Simulation summary

Compound; Space group; System; Method; Remark; Result
TiSiO4; Cmmm; -; r²SCAN; -; "lattice constant a 6.223 Å; lattice constant b 6.292 Å; lattice constant c 2.794 Å; density 4.249 g/cm³; mean distance to the nearest neighbour 1.822 Å; shortest distance between two atoms 1.799 Å"
Pt₂Se₆Sn; P3̄m1, trigonal; Cl incorporated on the Se sublattice (site 1 of 3), 1 in 24; PBE+D3(BJ); doubtful: it relaxed to a cell whose proportions differ from the given one's by over 8%; density of states within about 0.4 eV of the Fermi level 0.266 states/eV per atom
β-Ga2O3; C2/m; -; GGA-PBEsol; -; shortest distance between two atoms 1.839 Å
In4Sb3As; P-43m; -; GGA-PBE; doubtful; highest zone-centre vibration of the computed cell 175.8 cm⁻¹
Ge₃SiSn₂; P3m1, trigonal; neutral Ge self-interstitial, 24-atom cell; GGA-PBEsol; -; largest shift of a host atom 1.846 Å
Au₂PSbSi; Amm2, orthorhombic; -; PET-OMAD-S (machine-learned potential); -; energy of formation 0.21 eV per atom
Ba₄Ge₃O₁₂Si; P1, triclinic; -; rigid-ion Morse (force field); -; volume 17.3 Å³ per atom
Cr2TaNbO8; Imm2; -; HSE03; -; net moment 0.50 μB per atom